Calculated properties

crystal	system	functional	shortest bond from adsorbate Zr to surface Ru [Å]
Zr(NMe2)4 adsorbed on bare Ru(0001)	molecular adsorption, coverage 0.99 nm⁻²	vdW-DF2	3.02